Simulation summary

Formula, Symmetry, Case, observed, Method, Remark, Result
monoclinic Mn3O5(OH), "Cm, #8", (100) surface, -, r2SCAN meta-GGA, may be polar, E_surf 0.9 J m-2
tetragonal AgGaTe2, "I-42d, #122", -, "electronic permittivity = 11.86 (chalcopyrite, in the basal plane)", r2SCANh, -, ε_inf 8.85; frequency of the softest optical mode at the Brillouin-zone center 32 1/cm; wavenumber of the highest vibrational mode at the Brillouin zone center with TO–LO splitting 219 1/cm